* Nb5Al(010) surface (space group Cmmm, no. 65): DFT (r2SCAN) specific surface energy 2.05 J m-2
* Sr3GaP3(001) surface (space group Cmce, no. 64): r²SCAN+rVV10 specific surface energy 0.59 J m-2
* SrAu2Al2(100) surface (space group P4/nmm, no. 129): DFT (r2SCAN) specific surface energy 1.00 J m-2
* Ba3Rh(CN)3(12-30) surface (space group P63/m, no. 176): DFT (r2SCAN) specific surface energy 0.53 J m-2
* CaCu6Ge2(112) surface (space group P4/mmm, no. 123): DFT (r2SCAN) specific surface energy 1.23 J m-2
* MgZnO2 (space group Pna21), (210) surface: DFT (r2SCAN) specific surface energy 1.34 J m-2
* Fe2Ni5Ga (space group Fmmm), (110) surface: DFT (r2SCAN) specific surface energy 1.95 J m-2
* YZnPO(0001) surface (space group R-3m, no. 166): DFT (r2SCAN) specific surface energy 0.54 J m-2
* Ba3Ga4O9(001) surface (space group P-1, no. 2): DFT (r2SCAN) specific surface energy 0.81 J m-2
* Ra3Ga3N5 (space group C2/c), (10-1) surface: DFT (r2SCAN) (remark: may be polar) specific surface energy 0.80 J m-2
* Sc2N(111) surface (space group Fd-3m, no. 227): DFT (r2SCAN) specific surface energy 1.82 J m-2
* Sr3P14(110) surface (space group P21/c, no. 14): DFT (r2SCAN) specific surface energy 0.34 J m-2
* SrAu4Zn6 (space group P-6m2), (10-10) surface: DFT (r2SCAN) specific surface energy 0.88 J m-2
* Nd4Cu2O7(201) surface (space group C2/m, no. 12): r²SCAN+U+rVV10 specific surface energy 1.14 J m-2
* ZrTa2N(110) surface (space group P4/nmm, no. 129): DFT (r2SCAN) specific surface energy 2.22 J m-2
* Pb3SnO8 (space group P3221), (11-20) surface: DFT (r2SCAN) (remark: perhaps lowered by a distortion) specific surface energy 0.50 J m-2